Computed values

## Mo(110) (clean surface), reaction EtOH → OEt* + H* (by O-H scission; EtOH = ethanol), 1.12 nm² periodic slab model
optB88-vdW//r²SCAN+rVV10 results
remark: r2SCAN+rVV10 missed its lab check on barriers
transition-state energy relative to the adsorbed state: 0.26 eV
E_TS relative to the separated reactants: -0.69 eV

## dissociative electron attachment to gas-phase B(CF3)Cl2 producing BCl2⁻ and CF3
CCSD(T)//ωB97X-D3(BJ) results
remark: not checked against measurements
thermochemical onset at 0 K: 2.88 eV

## first saddle point along the reaction coordinate for Si–O cleavage by OH⁻ in water (SiO2 modeled as a Si(OH)2F-OSi(OH)3 cluster), 4 further explicit waters, etchant at 1 mol/L, associative path; at this point: Si-O forms and H transfer
ωB97M-V/SMD//B3LYP-D4 results
WBI(Si–O_leaving): 0.67
partial charge on the central Si from IAO population analysis: 1.92 e
IAO charge on the leaving O: -1.03 e
Wiberg bond index of the forming Si–O bond: 0.41

## SiMe4 adsorbed on fluorinated β-Ga2O3(010), with 2.9 terminal F and 8.7 bridging F per nm², intact molecule, surface coverage 0.73 nm^-2
r²SCAN+rVV10 results
remark: the surface is metastable, as it has a lower form; a bond of the surface opens
E_def,surf: 1.05 eV
E(adsorbate in adsorbed geometry) − E(relaxed free adsorbate): 0.70 eV
interaction energy (E_int) of the distorted fragments, adsorbate and surface: -2.59 eV
nonlocal dispersion component of E_ads: -0.37 eV

## SiO2(101) (α-cristobalite, OSiMe3: 2.4 nm⁻², OH: 2.4 nm⁻²), surface O atom (bonded to H and Si, and to Al of the adsorbate; 3.4 Å below the adsorbate-free surface's top heavy atom) beside intact adsorbed AlMe3, surface coverage 0.61 nm⁻²
r²SCAN ΔSCF on r²SCAN+rVV10 geometries results
remark: its lab check passed, but had no case like this; one of several forms of this termination
O 1s BE (vs. E_vac of the adsorbate-free surface, one-point calibration to experiment): 538.89 eV
O 1s binding energy shift relative to the substrate peak: 1.62 eV
initial-state contribution to the substrate-referenced oxygen 1s binding-energy shift: 1.41 eV
core-hole screening contribution to the O 1s BE shift relative to the substrate signal: 0.21 eV

## InAs (F-43m) with Al on 6.25% of the In sites (1.1×10²¹ cm⁻³), periodic array of neutral dopants, at the undoped r2SCAN+rVV10 lattice, no spin-orbit coupling
TASK on r²SCAN geometries results
remark: not checked against measurements
M_rms·V_cell for dopant scattering of electrons (q = 1.03 Å⁻¹, states 1.19 eV from E_c): 32 eV Å³

## gallium mononitride, interstitial Co atom, charge +1, spin 1, about C3v symmetry, nucleus: Co with 6 N at 2.13 to 2.41 Å and 6 Ga at 2.26 to 2.56 Å, part of the defect and with the most spin
DD-PBE0 on HSE06 geometries results
remark: not checked against measurements
⁵⁹Co nuclear quadrupole coupling constant: -12.4 MHz

## reaction Ru(CO)5(gas) + 6 Al(C2H5)3(gas) ⟶ RuAl6(solid) + 9 C2H4(gas) + 9 C2H6(gas) + 5 CO(gas)
ωB97M(2) with measured sublimation enthalpies and rev-vdW-DF2's formation energy of the solid results
remark: the same calculation in ωB97M-V missed its lab check
ΔH_rxn(298 K): 1.64 eV

## alpha-aluminum(III) oxide in #167, O self-interstitial, charge +2, spin 1, about C1 symmetry, nucleus: Al with 6 O at 1.77 to 1.94 Å, 1.87 Å from the atom with the most spin
HSE06 hybrid DFT results
remark: a lower, rearranged state exists; the ground state is unsure; the isotropic part lacks core polarization
a_iso(²⁷Al): -11.0 MHz
²⁷Al dipolar hyperfine coupling b (A_∥ = a_iso + 2b): 1.52 MHz

## β-Si3N4(0001) covered with NH2 (6.0 nm⁻²) and NH (6.0 nm⁻²), band of the antisymmetric N-H stretch of NH2 bonded to Si (2 modes per cell) at the reacting site after the step N-MoF5* + NH3 → N-MoF4(NH2)* + HF (earlier: MoF6 binds at N-H and loses F as HF; one surface proton had also moved), slab model with a cell area of 1.5 nm²
r²SCAN+rVV10 results
remark: not checked against measurements; the product may have lower forms
per-cell infrared absorption intensity for light polarized normal to the surface: 8.8 km/mol

## amorphous indium gallium zinc oxide with an atomic ratio of In:Ga:Zn = 1:3:2, Ga atom (bonded to 4 O; 3.84 Å from the defect) at interstitial H (charge -1; as a hydroxyl; nearest metals Ga at 2.3 Å, Zn at 2.6 Å, Ga at 2.7 Å, Zn at 2.9 Å and Zn at 3.3 Å)
r2SCAN meta-GGA results
remark: not checked against measurements; a learned potential made the glass; metals trap two of the electrons, and in HSE06 such forms are almost never as stable as charge +1; without the cell's charged background, about 0.2 eV higher per unit of positive charge; with the core hole its sign may differ
initial-state Ga 1s core-level binding energy shift relative to the Ga average in the defect-free film: 0.22 eV
initial-state chemical shift of the Ga 1s XPS binding energy from the same atom's defect-free value: 0.04 eV

## the Si vacancy on Si/Zr-terminated CrB-type ZrSi(001), ideal cut
r2SCAN meta-GGA results
remark: this method missed its lab check on pure metals' adatoms; may depend on the cell's size; uses lower magnetic states in which it wasn't relaxed; this ideal face wouldn't be stable in equilibrium
migration energy along [100]: 1.17 eV
ΔE_f + ΔE_m for diffusive transport along [100], stoichiometric crystal at 300 °C: 2.88 eV
migration energy perpendicular to [100]: 2.91 eV
activation energy for diffusion perpendicular to [100] (formation + migration), stoichiometric crystal at 300 °C: 4.62 eV

## gas-phase DEA reaction TiF2(OH)2 + e⁻ → TiF(OH)2⁻ + F
B2GP-PLYP-D3(BJ)//ωB97X-D3(BJ) results
remark: not checked against measurements
thermochemical onset at 0 K: 5.41 eV

## amorphous indium gallium zinc oxide with an atomic ratio of In:Ga:Zn = 1:2:1, H atom (neighbours Ga at 1.69 Å (which has 4 O), In at 2.23 Å (4 O); nearest O at 2.56 and 2.69 Å) at an O vacancy holding one H (charge 0; as H on metal; the missing O was bonded to 2 In, 1 Ga and 1 Zn; nearest metals In at 1.7 Å, Zn at 1.9 Å, Ga at 2.5 Å, In at 2.7 Å and Zn at 3.9 Å)
HSE06 on r²SCAN geometries results
remark: a learned potential made the glass; this form is never the stable one in HSE06
site-projected s spin magnetisation (PAW sphere): 0.035 electrons

## the reaction Al(N(CH3)2)(hfac)* → Al(hfac)* + N(CH3)2* on Al-terminated θ-CuAl2(001), hfac: hexafluoroacetylacetonate
optB88-vdW//rev-vdW-DF2 results
remark: the same calculation in rev-vdW-DF2 missed its lab check; the barrier may be far too high, as the path may not begin at the reactant's lowest pose
energy barrier for the surface reaction from the adsorbed initial state: 1.42 eV

## HCOOH* → COOH* + H* on Cu(111)
RPBE//rev-vdW-DF2 results
remark: not checked against measurements
reaction energy at infinite separation of the adsorbed species: 0.58 eV

## Ti2PbC in P63/mmc, r2SCAN structure
r²SCAN + spin-orbit coupling + Boltzmann transport with a constant mean free path results
remark: the same calculation in r2SCAN missed its lab check; so anisotropic that a polycrystal's value can lie far from the mean
low-field Hall coefficient R_0 for H ∥ a at T = 295 K: -4.57 ×10⁻¹⁰ m³/C
weak-field ordinary Hall constant at 295 K for a c-axis field (positive if hole-like): -2.22 ×10⁻¹⁰ m³/C
direction-averaged ordinary low-field Hall coefficient R_H at 295 K (negative for electrons): -3.78 ×10⁻¹⁰ m³/C

## gaseous Ge(OEt)3, name: triethoxogermanium
binary-encounter-Bethe (BEB) theory on Hartree-Fock orbitals with an ωB97M-V threshold results
remark: not checked against measurements
Maxwellian electron-impact ionization rate coefficient at T_e = 2 eV: 3.7e-16 m³/s
Maxwellian electron-impact ionization rate coefficient at T_e = 3 eV: 3.2e-15 m³/s
Maxwellian electron-impact ionization rate coefficient at T_e = 5 eV: 2.3e-14 m³/s
Maxwellian electron-impact ionization rate coefficient at T_e = 10 eV: 1.4e-13 m³/s

## amorphous Si4O5N2, reaction Si-O + H2O → Si-OH + H-O of one molecule with one Si-O bond, at one 1.61 Å bond picked as typical, with the attacked Si bonded to 3 O and 1 N, and the leaving O to 2 Si at an angle of 149° to the bond
r²SCAN+rVV10 results
remark: this method missed its lab check on reaction energies; a learned potential made the glass; other bonds change too
ΔG_r (T = 25 °C, p_i = 1 bar for every gas): 1.69 eV
ΔG_r (T = 400 °C, p_i = 1 bar for every gas): 2.34 eV
ΔG_r (T = 900 °C, p_i = 1 bar for every gas): 3.17 eV

## c-boron monophosphide
r²SCAN+rVV10//rev-vdW-DF2 results
remark: not checked against measurements
harmonic formation enthalpy at 298 K relative to α-B and black P: -0.491 eV atom⁻¹

## amorphous In-Ga oxide (In:Ga = 1:2), Ga atom (bonded to 5 O; 3.41 Å from the defect) at an O vacancy holding two H (charge 0; as two H on metals; the missing O was bonded to 1 In and 2 Ga; nearest metals Ga at 1.9 Å, In at 2.4 Å, In at 3.1 Å, Ga at 3.3 Å and Ga at 3.4 Å)
r2SCAN meta-GGA results
remark: not checked against measurements; a learned potential made the glass; includes a lasting rearrangement of the glass; with the core hole its sign may differ
initial-state Ga 1s core-level binding energy shift relative to the Ga average in the defect-free film: -0.86 eV
initial-state chemical shift of the Ga 1s XPS binding energy from the same atom's defect-free value: -0.46 eV

## organosilicate glass (SiCOH) with CH2 as a quarter of its bridges (modelled as Si32C16O48H32), one H2 molecule, at one cell's bottleneck, in a ring of 7 Si and 7 O atoms, centred 2.48 Å from the nearest atom of the undisturbed glass, closest contact H to O 2.25 Å
r²SCAN+rVV10 results
remark: the glass is a bond-switching model
jump length across the barrier: 4.5 angstrom
largest shift in position of a glass atom from before to after the hop: 0.1 angstrom
diffusion barrier of that individual hop from its less stable site, with coarser settings: 0.18 eV
single-hop migration barrier from the deeper site (coarser settings): 0.22 eV

## gaseous In(allyl)Me, name: (allyl)(methyl)indium
PBE0-D3(BJ)//ωB97X-D3(BJ) results
remark: not checked against measurements; a structure keeps a stray imaginary mode
EA_adiab: 1.53 eV
VDE (anion): 2.01 eV

## Ir65Si35 with an amorphous structure, generated by the melt-quench method, ionic motion neglected
r²SCAN + Kubo-Greenwood on PBEsol geometries results
remark: this method missed its lab check on glasses; not fully relaxed; a learned potential made the glass
electrical resistivity in the T → 0 limit: 215 μΩ-cm